Computed values

the free ion's multiplets gives LiNdS2 [No. 6] a free f ion's effective moment at 300 K of 3.7 μB.
r2SCAN meta-GGA predicts that MgPtO3 [R-3] has a density of 8.27 g/cm³, an energy above competing phases of 11 meV/atom and a cohesive energy of 4.74 eV/atom.